1. Rb2LiInH6 [Fm-3m]: r2SCAN volume 14.4 Å³ per atom